Mn17Fe13O40 (P-1) / r2SCAN+U / net magnetic moment μ: 0.19 μB/atom
Zr5Te3I (Cm) / r2SCAN meta-GGA / net magnetic moment μ: 0.00 μB/atom